Computed values

Compound; System; Method; Remark; log10 of the pseudo-first-order Eyring rate constant per bond in s⁻¹ at 80 °C and 1 mol/L preassociated etchant
breaking of the Ga-O bond in a cluster model of Ga₂O₃, GaF₂(H₂O)-OGa(OH)₂(H₂O), by HF with H₃O⁺ participation in the aqueous phase; 3 further explicit waters, etchant at 1 mol/L, its parts already together, a path on which the metal first binds the new group; r2SCAN-D4/SMD//B3LYP-D4; "this method missed its lab check; the change with temperature is unreliable; the metal has fewer neighbors than in many solids, so may react far more easily than its film; the metal may hold too few waters; ωB97M-V's barriers on metals are below measured ones; forms with a further bridge, which can be much lower, were left out"; 6.8